Crystal; Symmetry; Functional; K_0 [GPa]
TaTi2W3; P4/mmm; hybrid DFT (HSE06); 225
rhombohedral TaNb2B6; R-3m, no. 166; PET-OMAD-S (machine-learned potential); 258